DFT results

polar orthorhombic (Pca21) ZrO2 with Ga on 3.12% of the cation sites, Sc on 3.12% of the cation sites and compensating vacancies on 1.56% of the O sites, stress-free, one quasi-random Zr30GaScO63 cell by r2SCAN+rVV10 => mean static permittivity (at fixed strain) 25.7, static permittivity along the long axis a (at fixed strain) 21.5, static permittivity along b (at fixed strain) 26.3, static permittivity along the polar axis c (at fixed strain) 29.4
antipolar Pbca phase of HfO$_2$ with Ca substituted on 3.12% of the cation sites and 1.56% of the O sites vacant for charge compensation, lattice-matched to the polar phase's (111) plane under +2% biaxial strain, own minimum-energy orientation, cation disorder from a single Hf$_{31}$CaO$_{63}$ SQS by r2SCAN+rVV10 => volume per cation site 34.00 Å³, mean in-plane stress (positive if tensile) 8.1 GPa
non-crystalline Ga$_2$O$_3$, O atom (neighbours Ga at 1.82 Å (which has 5 O), Ga at 1.84 Å (4 O), Ga at 1.89 Å (4 O); 3.07 Å from the defect) at an O vacancy (charge +2; the missing O was bonded to 3 Ga; nearest metals Ga at 2.2 Å, Ga at 2.4 Å, Ga at 2.7 Å, Ga at 3.4 Å and Ga at 3.5 Å), convolved with a 1 eV broadening function, energies calibrated on the observed peak of ZnO by r2SCAN with half a core hole (remark: not checked against measurements; a learned potential made the glass) => peak cross-section of the O K-edge absorption (1st of 3 peaks) 0.96 Mb, peak cross-section of the O K-edge absorption (2nd of 3 peaks) 1.13 Mb, peak cross-section of the O K-edge absorption (3rd of 3 peaks) 1.24 Mb
H-terminated Si(001)-(2×1) except at the reaction site, reaction SiHCl3(g) → SiCl3* + H* (dissociative adsorption) at the two atoms of one dimer (bare Ge and bare Ge), 2.36 nm² surface cell by transition-state theory on r2SCAN+rVV10 (remark: this method missed its lab check on barriers) => log10 of the rate constant of crossing the barrier in s⁻¹ (from the adsorbed state, 800 °C) 9.6, log10 of the rate constant of crossing the barrier in s⁻¹ (from the adsorbed state, 1000 °C) 10.0